When a (110)-oriented orthorhombic ordered AlP₀.₅As₀.₅ surface [Pmn2₁, #31] (13.6 Å film) is calculated with DFT (r2SCAN), the VBM depth below vacuum is 5.73 eV.
When Nb substituting for Ta in TaMoS4 [P-6m2] (1 in 4) is calculated with PBE+D3(BJ), the cell length a is 3.226 Å, the c-axis lattice parameter is 11.99 Å, the average distance from the dopant site to its 6 nearest neighbors is 2.453 Å and the lattice volume change on a per-atom basis is -0.158 %.
Experiment gives NbC (Fm-3m) a mean surface energy of 2.35 J/m². We ran DFT-PBEsol on a (001)-oriented rock-salt niobium carbide surface (4.4 Å film) and found that its surface energy σ is 1.81 J/m².
We ran PW91 on a neutral Si interstitial in PtPdSi [F-43m] (24-atom cell, from the pure elements) (remark: doubtful: it includes the strain energy of another functional's geometry) and found that its formation energy is 1.77 eV.